We ran LDA on anatase HfO₂ (space group I4₁/amd, #141) and found that its formation energy is -3.95 eV/atom. Experiment gives HfO2 (monoclinic, P21/c) a formation enthalpy of -1144.7 kJ/mol (298 K). When LaAgO₂ (space group R3̄m, #166) (under 10 GPa pressure) is calculated with r²SCAN, the softest optical mode frequency at q = 0 (negative if unstable) is 80.55 cm^-1, the mean clamped-ion dielectric constant is 4.693, the orientationally averaged refractive index in the long-wavelength limit is 2.166 and the birefringence Δn (n_e − n_o) is -0.096. When ordered AlP₀.₂₅As₀.₇₅ (space group Cm, #8) (ordered Cm structure with 46% unlike-atom pairs) is calculated with GGA-PBE, the density is 3.306 g/cc, the average nearest-neighbor distance is 2.432 Å, the lattice parameter along the a axis is 13.90 Å, the cell length b is 8.025 Å, the cell parameter along the c axis is 6.948 Å and the lattice angle β of the conventional cell is 109.5 degrees. We ran GGA-PBE on Al₃Sb₂As (space group I4̄m2, #119) and found that its volume is 27.9 Å3/atom. When AlGa₂P₃ (space group I4̄m2, #119) ((001) plane strained biaxially by +2%) is calculated with GGA-PBEsol, the volume is 20.6 Å3/atom. We ran SevenNet-0 (machine-learned potential) on Sc2GaN3 (space group P-3m1) and found that its G_Hill is 88.75 GPa, its VRH-averaged elastic modulus E is 232.7 GPa, its C11 is 339.7 GPa, its C12 is 157.5 GPa, its C13 is 124.3 GPa and its C33 is 355.6 GPa. When CsReS₄ (space group I4₁/amd, #141) is calculated with MACE-MPA-0 (machine-learned potential), the softest optical mode frequency at q = 0 (negative if unstable) is -29.08 cm^-1. When Zn4SiGe3N8 (space group P1) (-1.2% uniaxial strain along [010]) is calculated with GGA-PBE, the m_e* is 0.21 m_0. We ran PET-OMat-S (machine-learned potential) on VGeSi (space group Fdd2, #43) (-0.75% uniaxial deformation along [100]) and found that its volume is 13.7 Å3/atom. We ran r2SCAN+D4 on InGaPSb (space group P3m1, #156) and found that its calculated electronic band gap is 0.00 eV. We ran GGA-PBEsol on SnSi₂O₆ (space group C2, #5) ((001) in-plane biaxial strain of -2.4%, no out-of-plane cell relaxation) and found that its m_e* is 0.54 m_0. We ran TPSS on kesterite Cu₂ZnSnSe₄ ((001) plane strained biaxially by +2%) and found that its calculated electronic band gap is 0.00 eV. In experiments on unstrained Cu2ZnSnSe4 (I-4), the band gap is 1.0 eV (direct). We ran PBE+D3(BJ) on In4TeSe2S (space group P3m1) and found that its C33 is 36.62 GPa, its C44 is 9.06 GPa and its Hill-averaged Poisson ratio is 0.274. We ran rev-vdW-DF2 on CaSnCl₄ (space group P4/nmm, #129) and found that its formation energy is -1.69 eV/atom. We ran SevenNet-0 (machine-learned potential) on W2Mo5N7 (space group P-6m2) (-2.25% biaxial strain in the (0001) plane) and found that its volume is 10.0 Å3/atom. When AuTl₃ (space group Pm3̄n, #223) is calculated with GGA-PBEsol (remark: doubtful), the near-Fermi-level density of states (DOS, window half-width ≈ 0.2 eV) is 0.351 states/eV per atom.